The (01-13) face of α-ditantalum carbide was studied in r2SCAN+rVV10, where its surface energy σ equals 3.60 J/m2. Within r²SCAN, the (100) face of Mn15Ni16Pd (space group Fm-3m) is found to have a surface energy σ of 2.09 J/m2.